{"compound": "YCu₉Si₂", "space_group": "I4₁/amd", "method": "r2SCAN", "ε′(633 nm)": -6.4, "imaginary part of the dielectric function at 633 nm": 16}
{"compound": "YInGa2", "space_group": "P4/mmm", "method": "r2SCAN", "ε′(633 nm)": -15, "imaginary part of the dielectric function at 633 nm": 29}
{"compound": "Y2IrSn4", "space_group": "Amm2", "method": "r2SCAN", "ε′(633 nm)": 6.7, "imaginary part of the dielectric function at 633 nm": 20}
{"compound": "Sc2Zr3Rh2", "space_group": "C2/m", "method": "r2SCAN", "ε′(633 nm)": -1.3, "imaginary part of the dielectric function at 633 nm": 21}
{"compound": "PdPtCuAl", "space_group": "F4̄3m", "method": "r2SCAN", "ε′(633 nm)": -7.2, "imaginary part of the dielectric function at 633 nm": 13}
{"compound": "SbTe₂", "space_group": "P3̄m1", "method": "r2SCAN+rVV10", "ε′(633 nm)": 21, "imaginary part of the dielectric function at 633 nm": 9.5}
{"compound": "Y6Zn2In", "space_group": "Immm", "method": "r2SCAN", "ε′(633 nm)": -6.2, "imaginary part of the dielectric function at 633 nm": 13}
{"compound": "SrMg₅Si₂", "space_group": "Immm", "method": "r2SCAN", "ε′(633 nm)": 10, "imaginary part of the dielectric function at 633 nm": 24}
{"compound": "CeNiZn", "space_group": "P6̄2m", "method": "r2SCAN", "ε′(633 nm)": -3.0, "imaginary part of the dielectric function at 633 nm": 21}
{"compound": "SrCaZn2", "space_group": "Pmc21", "method": "r2SCAN", "ε′(633 nm)": -9.4, "imaginary part of the dielectric function at 633 nm": 7.4}
{"compound": "PaCu4Si3", "space_group": "P4/mmm", "method": "r2SCAN", "ε′(633 nm)": -2.4, "imaginary part of the dielectric function at 633 nm": 24}
{"compound": "Sr2Au3In2", "space_group": "Cmcm", "method": "r2SCAN", "ε′(633 nm)": -5.3, "imaginary part of the dielectric function at 633 nm": 13}
{"compound": "Ta₃Zn₃C", "space_group": "Fd3̄m", "method": "r2SCAN", "ε′(633 nm)": 5.1, "imaginary part of the dielectric function at 633 nm": 19}
{"compound": "Y₃Ir₂PdSn₃", "space_group": "P6̄2m", "method": "r2SCAN", "ε′(633 nm)": 3.0, "imaginary part of the dielectric function at 633 nm": 17}
{"compound": "Y₅PdAl₄", "space_group": "P4/mmm", "method": "r2SCAN", "ε′(633 nm)": -1.9, "imaginary part of the dielectric function at 633 nm": 27}
{"compound": "Ba3LaTa2O9", "space_group": "P-3m1", "method": "r2SCAN", "ε′(633 nm)": 2.2, "imaginary part of the dielectric function at 633 nm": 0.37}
{"compound": "CaNi₂AsP", "space_group": "I4mm", "method": "r2SCAN", "ε′(633 nm)": 3.4, "imaginary part of the dielectric function at 633 nm": 10}
{"compound": "Ca₃LaY₂Te₆", "space_group": "C2/m", "method": "r2SCAN+rVV10", "ε′(633 nm)": 2.8, "imaginary part of the dielectric function at 633 nm": 1.9}
{"compound": "Pd8InAl2", "space_group": "C2/m", "method": "r2SCAN", "ε′(633 nm)": -7.7, "imaginary part of the dielectric function at 633 nm": 16}
{"compound": "CaCu4Sn2", "space_group": "I4/mcm", "method": "r2SCAN", "ε′(633 nm)": 5.1, "imaginary part of the dielectric function at 633 nm": 20}
{"compound": "ZrRhSi", "space_group": "P-62m", "method": "r2SCAN", "ε′(633 nm)": 7.7, "imaginary part of the dielectric function at 633 nm": 22}
{"compound": "Eu4N2HBr", "space_group": "R-3m", "method": "r2SCAN", "ε′(633 nm)": 4.5, "imaginary part of the dielectric function at 633 nm": 1.8}
{"compound": "BaSr2Mg2In2", "space_group": "R-3m", "method": "r2SCAN", "ε′(633 nm)": -1.2, "imaginary part of the dielectric function at 633 nm": 18}
{"compound": "Mo₂Si", "space_group": "I4/mcm", "method": "r2SCAN", "ε′(633 nm)": 2.9, "imaginary part of the dielectric function at 633 nm": 29}
{"compound": "Pt2Te3", "space_group": "R-3m", "method": "r2SCAN+rVV10", "ε′(633 nm)": -9.2, "imaginary part of the dielectric function at 633 nm": 30}
{"compound": "AuCu3-type TmTl₃", "method": "r2SCAN", "ε′(633 nm)": -22, "imaginary part of the dielectric function at 633 nm": 16}
{"compound": "In₅S₇", "space_group": "C2/m", "method": "r2SCAN", "ε′(633 nm)": 9.7, "imaginary part of the dielectric function at 633 nm": 2.3}
{"compound": "ZrRh2Zn", "space_group": "P4/mmm", "method": "r2SCAN", "ε′(633 nm)": 1.8, "imaginary part of the dielectric function at 633 nm": 22}
{"compound": "HfIr₄Zn₂Ga", "space_group": "P4/mmm", "method": "r2SCAN", "ε′(633 nm)": 8.5, "imaginary part of the dielectric function at 633 nm": 16}
{"compound": "Cu₃TiTe₂Se₂", "space_group": "Cmm2", "method": "r2SCAN", "ε′(633 nm)": 11, "imaginary part of the dielectric function at 633 nm": 1.5}
{"compound": "Ti₄SnP₂S", "space_group": "P6̄m2", "method": "r2SCAN", "ε′(633 nm)": -3.5, "imaginary part of the dielectric function at 633 nm": 15}
{"compound": "LaNi₂Ga", "space_group": "Pmma", "method": "r2SCAN", "ε′(633 nm)": -2.6, "imaginary part of the dielectric function at 633 nm": 16}